DFT results

At the ωB97M-V/C-PCM//B3LYP-D4 level, the aqueous cleavage of the Y-O bond of Y(OH)2(H2O)-OSi(OH)3 (a cluster model of a silicate of Y) by HCl (3 further explicit waters, etchant at 1 mol/L, its parts already together, a path on which the metal first binds the new group) (remark: this method missed its lab check; the change with temperature is unreliable; the metal has fewer neighbors than in many solids, so may react far more easily than its film; the metal may hold too few waters; ωB97M-V's barriers on metals are below measured ones; forms with a further bridge, which can be much lower, were left out) shows a log10 k (Eyring, per bond, k in s⁻¹, 80 °C, 1 M preassociated etchant) of 7.2. At the r²SCAN level, C on O's site with added H near the interface of amorphous Al2O3 on amorphous InGaZnO4 (6.3 Å into the amorphous InGaZnO4 from interface 2) (remark: one site in one model; includes a wider rearrangement of the stack; an unsure charge correction; the passivant doesn't stay bonded at the defect; not checked against measurements) shows an energy required to remove the H atom to a free neutral atom at fixed defect charge +4 of 0.47 eV. According to r2SCAN on HSE06 geometries, Nb on Zr's site next to interstitial H in monoclinic ZrO2 (space group P21/c) (charge -1, spin 1/2, about C1 symmetry, nucleus: O with 3 Zr at 2.13 to 2.23 Å and 1 Nb at 2.24 Å, 2.24 Å from the atom with the most spin) (remark: in a test radical the isotropic part was over 25% off the all-electron value) has a ¹⁷O hyperfine coupling (A_xx + A_yy + A_zz)/3 of -2.16 MHz and an anisotropic ¹⁷O hyperfine coupling constant b (A∥ = a + 2b) of -3.01 MHz. According to HSE06 at r2SCAN's lattice, the As-Cl pair (As_Te–Cl_Te) in CdTe (Cs-symmetric defect, net charge 0) (remark: the structure may be metastable in r2SCAN) has an average Cl–Cd bond length (3 bonds of the defect Cl, 64-site supercell, single k-point) of 2.795 Å. According to HSE06 ΔSCF on r2SCAN+rVV10 geometries, a C atom (bonded to N and 2 C; C-N 1.35 Å, C-C 1.40 to 1.41 Å) of intact adsorbed benzotriazole on clean anatase TiO2(101) (surface coverage 0.86 nm⁻²) (remark: not checked against measurements) has a core-level C 1s binding-energy shift (relative to C bonded to N and 2 C in gaseous benzotriazole, 1.36, 1.39 and 1.41 Å from its heavy neighbours) of -0.25 eV. According to RPBE, a single Na adatom on the Ni(100) surface (remark: the same calculation in r2SCAN+rVV10 missed its lab check on metal adatoms) has an adsorption energy relative to the free atom (negative = bound) of -1.998 eV. At the HSE06 on r2SCAN geometries level, interstitial Li at the threading mixed (a+c) dislocation in AlN (space group P63mc) (Burgers vector 1/3⟨11-23⟩, line along [0001], glide plane (1-100), lowest core structure found, one defect per 10.0 Å of line) (remark: the same calculation in r2SCAN missed its lab check in Si; the core shifts or is rebuilt, so it depends on the defects' spacing; may not be converged with the cell's size) shows an E_b to the dislocation (E_b > 0 attractive), E_F − E_VBM = 1.35 eV of 1.22 eV and an E_b to the dislocation (E_b > 0 attractive), E_F − E_VBM = 4.15 eV of 4.19 eV. According to rev-vdW-DF2//r2SCAN+rVV10, the reaction Co* + 2 Cl* + 2 PEt3(g) → CoCl2(PEt3)2(g) at the added Co atom (originally bonded to 4 Cl) on CoCl2(10-14) with one added CoCl2 unit (1.49 nm² cell) (remark: not checked against measurements; another spin state is close in energy) has an energy of the overall reaction per atom removed of -1.77 eV. According to r²SCAN, a Zn atom (bonded to 4 O; 3.11 Å from the defect) at an O vacancy holding one H (charge -1; as H on metal; the missing O was bonded to 4 Zn; nearest metals Zn at 1.6 Å, Zn at 1.8 Å, Zn at 2.1 Å, Zn at 2.3 Å and Zn at 3.1 Å) in non-crystalline Ga-Zn oxide of metal composition Ga:Zn = 1:5 (remark: not checked against measurements; a learned potential made the glass; it may ionize in a larger cell; metals trap two of the electrons, and in HSE06 such forms are almost never as stable as charge +1; without the cell's charged background, about 0.2 eV higher per unit of positive charge; with the core hole its sign may differ) has an initial-state contribution to the Zn 1s binding energy shift from the average over Zn atoms in the defect-free film of -0.01 eV and a change in the atom's initial-state Zn 1s binding energy on introducing the defect of -0.17 eV. At the HISS level, C on Si's site with added H near the interface of SiO2 on the polar faces of 4H-SiC (3.8 Å into the 4H-SiC from interface 2, the C face, (000-1), of 4H-SiC against SiO2) (remark: one site in one model; the passivant doesn't stay bonded at the defect; not checked against measurements) shows an energy required to remove the H atom to a free neutral atom at fixed defect charge 0 of 2.02 eV, a H binding energy E_B w.r.t. the free atom in the p-type limit (E_F at the VBM of 4H-SiC, positive means bound) of 3.64 eV and a H binding energy relative to the gas-phase atom (positive when bound, E_F midway between the VBM and CBM of 4H-SiC) of 2.02 eV. According to HSE06 on r2SCAN geometries, an O atom (bonded to 3 Ga; 3.40 Å from the defect) at an O vacancy holding two H (charge +2; as one H on metal and a hydroxyl; the missing O was bonded to 3 Ga; nearest metals Ga at 1.9 Å, Ga at 2.3 Å, Ga at 2.5 Å, Ga at 2.7 Å and Ga at 2.9 Å) in am-Ga2O3 (remark: such values missed their lab check; a learned potential made the glass) has a C_Q(¹⁷O) of 5.44 MHz. At the harmonic transition-state theory on RPBE//rev-vdW-DF2 level, the reaction chd* → cyclo[CH2CHCHCHCHCH]* + H* on Mo(110) precovered with 10.7 O per nm² (1.12 nm² cell, chd: 1,3-cyclohexadiene) (remark: the layer rearranges into a higher form than its reference, and a lower one may exist; the layer has a lower arrangement that the search missed; may be too fast, as any rise to the separated fragments isn't counted) shows a decadic logarithm of the forward rate coefficient in s⁻¹ at 200 °C of 8.9, a decadic logarithm of the forward rate coefficient in s⁻¹ at 300 °C of 9.6 and a decadic logarithm of the forward rate coefficient in s⁻¹ at 400 °C of 10.0.